At the AM05 level, LaInSi₂ (No. 164) (ε_biax = -4.5% in the (112̄0) plane, all other strains zero) shows a calculated VBM–CBM gap of 0.00 eV. At the r²SCAN level, ZrMoN (No. 129) (P = 12 GPa) (remark: without LO-TO splitting) shows a top zone-centre optical mode of 594 cm^-1. At the DFT-LDA level, BaAg₂Al₃ (No. 191) shows a mean atomic volume of 20.4 Å3/atom. According to HSEsol, ordered Mg₀.₅Hg₀.₅SnP₂ (No. 82) has an electron band mass of 0.10 m0. According to HSE, PtCu₄ (No. 87) has a formation energy per atom of -0.13 eV per atom. At the mBEEF level, Y₂OS₂ (No. 72) shows a hole effective mass (harmonic mean over directions) of 0.546 m0. According to r²SCAN, ZrMo₅ (No. 123) (remark: without LO-TO splitting) has a top zone-centre optical mode of 268 cm^-1. According to SevenNet-0 (machine-learned potential), NaCuHgHfSSe₃ (No. 1) has a lowest zone-centre optic mode frequency (negative when imaginary) of 25.76 cm^-1.